| formula | space group | case | functional | remark | result | measured |
|---|---|---|---|---|---|---|
| Hf2BiKO6 | Amm2 | - | SevenNet-0 (machine-learned potential) | - | lowest zone-center optical phonon frequency (negative if imaginary) 40.45 cm⁻¹ | - |
| GeSi4C5 | R3m | - | GGA-PBEsol | - | hole effective mass m_h* harmonically averaged over directions 0.581 m_0 | - |
| Zn2RuRh | Fm-3m | - | GGA-PBEsol | without LO-TO splitting | maximum zone-center phonon frequency (no LO-TO splitting) 240 cm⁻¹ | - |
| PtZrS4 | P2/m | - | optB88-vdW | - | hole effective mass m_h* harmonically averaged over directions 0.610 m_0 | - |
| Mn2SmSi2 | I4/mmm | (001) in-plane biaxial strain of -2% | GGA-PBEsol | - | total magnetic moment per atom 1.75 μB per atom | - |
| CoPd | P-6m2 | on the lattice of CoCu | LAK | - | theoretical E_g 0.00 eV | unstrained Pd0.5Co0.5 (alloy): band gap 0 eV (metallic, no gap) |
| NiCoSi4 | R-3m | (10-10) in-plane biaxial strain of -1% | CHGNet 0.3.0 (machine-learned potential) | - | mean atomic volume 13.0 Å^3/atom | - |
| W2S3Te | Imm2 | (010) in-plane biaxial strain of -0.8% | PBE+D3(BJ) | - | theoretical E_g 0.38 eV | - |